First-principles data

a-SiO₂ slab with a surface OH concentration of 4.1 per nm², reaction (O)2Ta(NMe2)3* + H2O → (O)2Ta(NMe2)2(OH)* + HNMe2 (co-reactant's ligand exchange; following O-H* + Ta(NMe2)5 → O-Ta(NMe2)4* + HNMe2 and then O-H* + O-Ta(NMe2)4* → (O)2Ta(NMe2)3* + HNMe2; the grafted Ta is bonded to two O of the surface), 1.45 nm² surface cell by transition-state theory on RPBE//r2SCAN+rVV10 (remark: r2SCAN+rVV10 missed its lab check on barriers; a higher saddle may lie on the way; one patch of a glass that a learned potential made) → log10 of the reaction rate per free site (s⁻¹) from the gas phase at 1 Torr and 100 °C -3.7, log10 of the reaction rate per free site (s⁻¹) from the gas phase at 1 Torr and 200 °C -2.5, log10 of the reaction rate per free site (s⁻¹) from the gas phase at 1 Torr and 300 °C -1.8, log10 of the reaction rate per free site (s⁻¹) from the gas phase at 1 Torr and 400 °C -1.2, log10 of the rate constant (s⁻¹) for reaction from the adsorbed state at 100 °C 4.2, log10 of the rate constant (s⁻¹) for reaction from the adsorbed state at 200 °C 5.9